First-principles data

Formula; Space group; System; Functional; Remark; Result
Ba₅PtSe₄; I4/mmm; electron transport; r2SCAN + SOC; -; "S at carrier concentration 1e+18 cm⁻³ and T = 600 K -530 μV/K; S at carrier concentration 1e+19 cm⁻³ and T = 600 K -332 μV/K; S at carrier concentration 1e+20 cm⁻³ and T = 600 K -137 μV/K"
ZrSnO₄; C2/c; hole transport; r2SCAN + SOC; -; "S at carrier concentration 1e+18 cm⁻³ and T = 600 K 800 μV/K; S at carrier concentration 1e+19 cm⁻³ and T = 600 K 602 μV/K; S at carrier concentration 1e+20 cm⁻³ and T = 600 K 406 μV/K; S at carrier concentration 1e+21 cm⁻³ and T = 600 K 229 μV/K"
CuAu-type copper indium sulfide; -; electron transport; r2SCAN + SOC; The undoped crystal's own electrons and holes change the coefficient by 10 μV/K or more up to 10¹⁸ per cm³ at 600 K and up to 10¹⁹ at 900 K, and the second set's often at heavier doping and lower temperature too. Those values hang on the gap, and on giving electrons and holes the same relaxation time. r2SCAN usually makes a gap too narrow. HSE06 gives these bands a gap of 1.12 eV; "S at carrier concentration 1e+18 cm⁻³ and T = 600 K -207 μV/K; S at carrier concentration 1e+19 cm⁻³ and T = 600 K -133 μV/K; S at carrier concentration 1e+20 cm⁻³ and T = 600 K -52 μV/K"
Ag₂GaAlSe₄; I-4; hole transport; HSE06 + SOC; -; "S at carrier concentration 1e+18 cm⁻³ and T = 600 K 634 μV/K; S at carrier concentration 1e+19 cm⁻³ and T = 600 K 438 μV/K; S at carrier concentration 1e+20 cm⁻³ and T = 600 K 259 μV/K; S at carrier concentration 1e+21 cm⁻³ and T = 600 K 126 μV/K"
elpasolite Rb₂NaYF₆; -; electron transport; r2SCAN + SOC; -; "S at carrier concentration 1e+18 cm⁻³ and T = 600 K -497 μV/K; S at carrier concentration 1e+19 cm⁻³ and T = 600 K -301 μV/K; S at carrier concentration 1e+20 cm⁻³ and T = 600 K -126 μV/K"
Ba₂CaSnS₄; P2/m; electron transport; HSE06 + SOC; -; "S at carrier concentration 1e+18 cm⁻³ and T = 600 K -597 μV/K; S at carrier concentration 1e+19 cm⁻³ and T = 600 K -400 μV/K; S at carrier concentration 1e+20 cm⁻³ and T = 600 K -212 μV/K; S at carrier concentration 1e+21 cm⁻³ and T = 600 K -75 μV/K"
MgTiRhAl; F-43m; electrons; r2SCAN + SOC; The undoped crystal's own electrons and holes change the coefficient by 10 μV/K or more up to 10¹⁸ per cm³ at 600 K and up to 10¹⁹ at 900 K, and the second set's often at heavier doping and lower temperature too. Those values, of which some even have their sign reversed, hang on the gap, and on giving electrons and holes the same relaxation time. HSE06 gives these bands a gap of 1.11 eV; "S at carrier concentration 1e+18 cm⁻³ and T = 600 K -670 μV/K; S at carrier concentration 1e+19 cm⁻³ and T = 600 K -534 μV/K; S at carrier concentration 1e+20 cm⁻³ and T = 600 K -339 μV/K; S at carrier concentration 1e+21 cm⁻³ and T = 600 K -160 μV/K"
Cs₂Au₂SnS₄; Fddd; electron transport; HSE06 + SOC; -; "S at carrier concentration 1e+18 cm⁻³ and T = 600 K -472 μV/K; S at carrier concentration 1e+19 cm⁻³ and T = 600 K -279 μV/K; S at carrier concentration 1e+20 cm⁻³ and T = 600 K -122 μV/K; S at carrier concentration 1e+21 cm⁻³ and T = 600 K -53 μV/K"
CoAuS₂; R-3m; electron transport; HSE06 + SOC; -; "S at carrier concentration 1e+18 cm⁻³ and T = 600 K -692 μV/K; S at carrier concentration 1e+19 cm⁻³ and T = 600 K -494 μV/K; S at carrier concentration 1e+20 cm⁻³ and T = 600 K -301 μV/K; S at carrier concentration 1e+21 cm⁻³ and T = 600 K -140 μV/K"
PdAl; P2₁3; hole transport; HSE06 + SOC; -; "S at carrier concentration 1e+18 cm⁻³ and T = 600 K 26 μV/K; S at carrier concentration 1e+19 cm⁻³ and T = 600 K 26 μV/K; S at carrier concentration 1e+20 cm⁻³ and T = 600 K 26 μV/K; S at carrier concentration 1e+21 cm⁻³ and T = 600 K 27 μV/K"
calcium thiogallate; Cccm; electron transport; HSE06 + SOC; -; "S at carrier concentration 1e+18 cm⁻³ and T = 600 K -612 μV/K; S at carrier concentration 1e+19 cm⁻³ and T = 600 K -415 μV/K; S at carrier concentration 1e+20 cm⁻³ and T = 600 K -224 μV/K; S at carrier concentration 1e+21 cm⁻³ and T = 600 K -62 μV/K"
laitakarite (Bi₄Se₃); R-3m; hole transport; HSE06 + SOC; -; "S at carrier concentration 1e+18 cm⁻³ and T = 600 K -70 μV/K; S at carrier concentration 1e+19 cm⁻³ and T = 600 K -69 μV/K; S at carrier concentration 1e+20 cm⁻³ and T = 600 K -46 μV/K; S at carrier concentration 1e+21 cm⁻³ and T = 600 K 32 μV/K"
Sr₄V₂O₉; P-3c1; electron transport; r2SCAN + SOC; The electrons are so heavy that they may hop rather than move in bands, which the calculation assumes; "S at carrier concentration 1e+18 cm⁻³ and T = 600 K -826 μV/K; S at carrier concentration 1e+19 cm⁻³ and T = 600 K -627 μV/K; S at carrier concentration 1e+20 cm⁻³ and T = 600 K -429 μV/K; S at carrier concentration 1e+21 cm⁻³ and T = 600 K -230 μV/K"
Na₂CuP; Cmcm; hole transport; r2SCAN + SOC; The undoped crystal's own electrons and holes change the coefficient by 10 μV/K or more up to 10¹⁹ per cm³ at 900 K, and the second set's often at heavier doping and lower temperature too. Those values hang on the gap, and on giving electrons and holes the same relaxation time. r2SCAN usually makes a gap too narrow. HSE06 gives these bands a gap of 1.31 eV; "S at carrier concentration 1e+18 cm⁻³ and T = 600 K 678 μV/K; S at carrier concentration 1e+19 cm⁻³ and T = 600 K 482 μV/K; S at carrier concentration 1e+20 cm⁻³ and T = 600 K 290 μV/K; S at carrier concentration 1e+21 cm⁻³ and T = 600 K 114 μV/K"
LaSbF8; P21/m; electrons; HSE06 + SOC; -; "S at carrier concentration 1e+18 cm⁻³ and T = 600 K -580 μV/K; S at carrier concentration 1e+19 cm⁻³ and T = 600 K -382 μV/K; S at carrier concentration 1e+20 cm⁻³ and T = 600 K -194 μV/K; S at carrier concentration 1e+21 cm⁻³ and T = 600 K -56 μV/K"
CaTiN₂; Pmmn; hole transport; HSE06 + SOC; -; "S at carrier concentration 1e+18 cm⁻³ and T = 600 K 568 μV/K; S at carrier concentration 1e+19 cm⁻³ and T = 600 K 373 μV/K; S at carrier concentration 1e+20 cm⁻³ and T = 600 K 203 μV/K; S at carrier concentration 1e+21 cm⁻³ and T = 600 K 89 μV/K"
In2TeSe2; I41md; holes; HSE06 + SOC; -; "S at carrier concentration 1e+18 cm⁻³ and T = 600 K 574 μV/K; S at carrier concentration 1e+19 cm⁻³ and T = 600 K 379 μV/K; S at carrier concentration 1e+20 cm⁻³ and T = 600 K 204 μV/K; S at carrier concentration 1e+21 cm⁻³ and T = 600 K 90 μV/K"
IrSi₃P₃; P2₁; hole transport; r2SCAN + SOC; -; "S at carrier concentration 1e+18 cm⁻³ and T = 600 K 700 μV/K; S at carrier concentration 1e+19 cm⁻³ and T = 600 K 502 μV/K; S at carrier concentration 1e+20 cm⁻³ and T = 600 K 306 μV/K; S at carrier concentration 1e+21 cm⁻³ and T = 600 K 118 μV/K"
Y₄Si₂O₇S₃; I4₁/amd; hole transport; r2SCAN + SOC; The holes are so heavy that they may hop rather than move in bands, which the calculation assumes; "S at carrier concentration 1e+18 cm⁻³ and T = 600 K 743 μV/K; S at carrier concentration 1e+19 cm⁻³ and T = 600 K 545 μV/K; S at carrier concentration 1e+20 cm⁻³ and T = 600 K 347 μV/K; S at carrier concentration 1e+21 cm⁻³ and T = 600 K 158 μV/K"
NdRuAsO; P4/nmm; electron transport; r2SCAN + SOC; The undoped crystal's own electrons and holes change the coefficient by 10 μV/K or more up to 10²¹ per cm³ at 300 K, up to 10²¹ at 600 K and up to 10²¹ at 900 K, and the second set's often at heavier doping and lower temperature too. Those values, of which some even have their sign reversed, hang on the overlap, and on giving electrons and holes the same relaxation time. r2SCAN can close a real gap. In the DFT code and without spin-orbit coupling, HSE06 gives these bands no gap; "S at carrier concentration 1e+18 cm⁻³ and T = 600 K 4 μV/K; S at carrier concentration 1e+19 cm⁻³ and T = 600 K 4 μV/K; S at carrier concentration 1e+20 cm⁻³ and T = 600 K 4 μV/K; S at carrier concentration 1e+21 cm⁻³ and T = 600 K 4 μV/K"
antiferroelectric sodium cyanide; Pmmn; hole transport; HSE06 + SOC; -; "S at carrier concentration 1e+18 cm⁻³ and T = 600 K 767 μV/K; S at carrier concentration 1e+19 cm⁻³ and T = 600 K 568 μV/K; S at carrier concentration 1e+20 cm⁻³ and T = 600 K 371 μV/K; S at carrier concentration 1e+21 cm⁻³ and T = 600 K 181 μV/K"
bismuth oxyselenide; C2/c; electron transport; r2SCAN + SOC; The undoped crystal's own electrons and holes change the coefficient by 10 μV/K or more up to 10¹⁸ per cm³ at 900 K, and the second set's often at heavier doping and lower temperature too. Those values hang on the gap, and on giving electrons and holes the same relaxation time. r2SCAN usually makes a gap too narrow. HSE06 gives these bands a gap of 1.41 eV; "S at carrier concentration 1e+18 cm⁻³ and T = 600 K -529 μV/K; S at carrier concentration 1e+19 cm⁻³ and T = 600 K -333 μV/K; S at carrier concentration 1e+20 cm⁻³ and T = 600 K -153 μV/K; S at carrier concentration 1e+21 cm⁻³ and T = 600 K -46 μV/K"
Bi3GaO6; Cmc21; electrons; HSE06 + SOC; -; "S at carrier concentration 1e+18 cm⁻³ and T = 600 K -626 μV/K; S at carrier concentration 1e+19 cm⁻³ and T = 600 K -429 μV/K; S at carrier concentration 1e+20 cm⁻³ and T = 600 K -238 μV/K; S at carrier concentration 1e+21 cm⁻³ and T = 600 K -80 μV/K"
lutetium oxysulfide; P-3m1; electron transport; r2SCAN + SOC; -; "S at carrier concentration 1e+18 cm⁻³ and T = 600 K -618 μV/K; S at carrier concentration 1e+19 cm⁻³ and T = 600 K -421 μV/K; S at carrier concentration 1e+20 cm⁻³ and T = 600 K -230 μV/K; S at carrier concentration 1e+21 cm⁻³ and T = 600 K -82 μV/K"
SbOF₃; P-1; electron transport; HSE06 + SOC; -; "S at carrier concentration 1e+18 cm⁻³ and T = 600 K -537 μV/K; S at carrier concentration 1e+19 cm⁻³ and T = 600 K -340 μV/K; S at carrier concentration 1e+20 cm⁻³ and T = 600 K -158 μV/K; S at carrier concentration 1e+21 cm⁻³ and T = 600 K -44 μV/K"
holmium orthophosphate; I4₁/amd; hole transport; r2SCAN + SOC; -; "S at carrier concentration 1e+18 cm⁻³ and T = 600 K 807 μV/K; S at carrier concentration 1e+19 cm⁻³ and T = 600 K 609 μV/K; S at carrier concentration 1e+20 cm⁻³ and T = 600 K 412 μV/K; S at carrier concentration 1e+21 cm⁻³ and T = 600 K 232 μV/K"
Ba₃Sc₄O₉; R-3; hole transport; r2SCAN + SOC; -; "S at carrier concentration 1e+18 cm⁻³ and T = 600 K 745 μV/K; S at carrier concentration 1e+19 cm⁻³ and T = 600 K 547 μV/K; S at carrier concentration 1e+20 cm⁻³ and T = 600 K 354 μV/K; S at carrier concentration 1e+21 cm⁻³ and T = 600 K 188 μV/K"
Ba₂Ta₆O₁₅(TeO₃)₂; C2/m; electron transport; r2SCAN + SOC; -; "S at carrier concentration 1e+18 cm⁻³ and T = 600 K -701 μV/K; S at carrier concentration 1e+19 cm⁻³ and T = 600 K -504 μV/K; S at carrier concentration 1e+20 cm⁻³ and T = 600 K -312 μV/K; S at carrier concentration 1e+21 cm⁻³ and T = 600 K -139 μV/K"
Ca₂Ni₃O₈; C2/m; hole transport; r2SCAN+U + SOC; The undoped crystal's own electrons and holes change the coefficient by 10 μV/K or more up to 10¹⁹ per cm³ at 900 K, and the second set's often at heavier doping and lower temperature too. Those values hang on the gap, and on giving electrons and holes the same relaxation time. HSE06 gives these bands a gap of 2.47 eV; "S at carrier concentration 1e+18 cm⁻³ and T = 600 K 750 μV/K; S at carrier concentration 1e+19 cm⁻³ and T = 600 K 553 μV/K; S at carrier concentration 1e+20 cm⁻³ and T = 600 K 354 μV/K; S at carrier concentration 1e+21 cm⁻³ and T = 600 K 159 μV/K"
tungstic oxide; P2₁2₁2₁; electron transport; HSE06 + SOC; -; "S at carrier concentration 1e+18 cm⁻³ and T = 600 K -646 μV/K; S at carrier concentration 1e+19 cm⁻³ and T = 600 K -448 μV/K; S at carrier concentration 1e+20 cm⁻³ and T = 600 K -253 μV/K; S at carrier concentration 1e+21 cm⁻³ and T = 600 K -85 μV/K"
SrY2S4; Cmcm; electrons; HSE06 + SOC; -; "S at carrier concentration 1e+18 cm⁻³ and T = 600 K -525 μV/K; S at carrier concentration 1e+19 cm⁻³ and T = 600 K -329 μV/K; S at carrier concentration 1e+20 cm⁻³ and T = 600 K -149 μV/K; S at carrier concentration 1e+21 cm⁻³ and T = 600 K -37 μV/K"
NaOH·H₂O; Pbca; electron transport; HSE06 + SOC; -; "S at carrier concentration 1e+18 cm⁻³ and T = 600 K -494 μV/K; S at carrier concentration 1e+19 cm⁻³ and T = 600 K -299 μV/K; S at carrier concentration 1e+20 cm⁻³ and T = 600 K -126 μV/K"